Simulation summary

[r²SCAN+rVV10] hydroxylated (101) face of α-cristobalite SiO2 with 4.9 OH nm⁻² present as single silanols, band of the O-H stretch of hydrogen-bonded OH bonded to Si (the 3rd highest in wavenumber of 3 such; one mode per cell) at the reacting site after the step O-H* + Si(nPr)(OMe)3 → O-Si(nPr)(OMe)2* + MeOH, supercell cross-section 1.6 nm² (remark: such values missed their lab check in r2SCAN+rVV10; the product may have lower forms): harmonic wavenumber = 3328 cm-1, harmonic wavenumber with D in place of H = 2430 cm-1